{"compound": "Li4Fe7O12", "space_group": "P21", "method": "r2SCAN+U", "net magnetic moment per magnetic atom with unconstrained spin directions [Bohr magnetons]": 0.00}
{"compound": "Fe2LiNaSi4O12", "space_group": "C2", "method": "r2SCAN+U", "net magnetic moment per magnetic atom with unconstrained spin directions [Bohr magnetons]": 0.00}
{"compound": "Mn2FeCr3O8 (manganese iron chromium oxide)", "space_group": "R-3m", "method": "r2SCAN+U", "net magnetic moment per magnetic atom with unconstrained spin directions [Bohr magnetons]": 0.00}